Calculated properties

According to G₀W₀@r2SCAN (with r2SCAN's spin-orbit coupling added), MgZn4Be3Te8 in P-4 has a calculated least direct gap by G0W0 with spin-orbit coupling of 3.06 eV and a calculated excess of the least direct gap over the band gap by G0W0 with spin-orbit coupling of 0.00 eV.